DFT results

With RPBE on rescaled PBEsol geometries, we obtain for adsorbed atomic H on the (100) surface of Cu in Fm-3m (unreconstructed, with the step along [011], on the vicinal (9 -1 1) surface with terraces 11.4 Å wide, one H per 7.6 Å of step) (remark: not checked against measurements) a step binding energy (most stable step site vs. most stable terrace site, positive if the step is favored) of 0.08 eV, a shift in step-edge energy per unit length for terrace-to-step transfer of hydrogen of -10 meV/Å, a log₁₀(θ_step/θ_terrace) for the most favorable step and terrace sites in the dilute Boltzmann limit at 25 °C of 1.3, a log₁₀(θ_step/θ_terrace) for the most favorable step and terrace sites in the dilute Boltzmann limit at 200 °C of 0.8 and a log₁₀(θ_step/θ_terrace) for the most favorable step and terrace sites in the dilute Boltzmann limit at 400 °C of 0.6.
With RPBE on rescaled PBEsol geometries, we obtain for atomic H_ads on the (111) face of cubic Pt in Fm-3m (close-packed, square-faceted A steps separated by 13.6 Å terraces on unreconstructed vicinal (557), one H for every 8.3 Å of step) (remark: not checked against measurements; a single point with large forces left, so relaxing it would change the energy) a step binding energy (most stable step site vs. most stable terrace site, positive if the step is favored) of 0.16 eV, a shift in step-edge energy per unit length for terrace-to-step transfer of hydrogen of -19 meV/Å, a log₁₀(θ_step/θ_terrace) for the most favorable step and terrace sites in the dilute Boltzmann limit at 25 °C of 2.7, a log₁₀(θ_step/θ_terrace) for the most favorable step and terrace sites in the dilute Boltzmann limit at 200 °C of 1.7 and a log₁₀(θ_step/θ_terrace) for the most favorable step and terrace sites in the dilute Boltzmann limit at 400 °C of 1.2.
Calculations on a foreign Cu atom on the (0001) crystal face of hexagonal Ru in P63/mmc (unreconstructed, B-type step (close-packed, triangular microfacet) on the vicinal (01-19) surface, mean terrace width 10.5 Å, alternating A and B steps, one Cu per 8.1 Å of step edge) with r²SCAN+rVV10 on rescaled PBEsol geometries (remark: not checked against measurements) yield a step binding energy (most stable step site vs. most stable terrace site, positive if the step is favored) of 0.17 eV, a shift in step-edge energy per unit length for terrace-to-step transfer of copper of -21 meV/Å, a log₁₀(θ_step/θ_terrace) for the most favorable step and terrace sites in the dilute Boltzmann limit at 25 °C of 2.8, a log₁₀(θ_step/θ_terrace) for the most favorable step and terrace sites in the dilute Boltzmann limit at 200 °C of 1.8 and a log₁₀(θ_step/θ_terrace) for the most favorable step and terrace sites in the dilute Boltzmann limit at 400 °C of 1.2.
Calculations on atomic C_ads on the (110) face of cubic Mo in Im-3m (unreconstructed vicinal (5 4 -1) surface, steps along [1-11], terrace width 11.5 Å, one C atom per 8.1 Å of step length) with RPBE on rescaled PBEsol geometries (remark: not checked against measurements) yield a step binding energy (most stable step site vs. most stable terrace site, positive if the step is favored) of -0.08 eV, a shift in step-edge energy per unit length for terrace-to-step transfer of carbon of 10 meV/Å, a log₁₀(θ_step/θ_terrace) for the most favorable step and terrace sites in the dilute Boltzmann limit at 25 °C of -1.4, a log₁₀(θ_step/θ_terrace) for the most favorable step and terrace sites in the dilute Boltzmann limit at 200 °C of -0.9 and a log₁₀(θ_step/θ_terrace) for the most favorable step and terrace sites in the dilute Boltzmann limit at 400 °C of -0.6.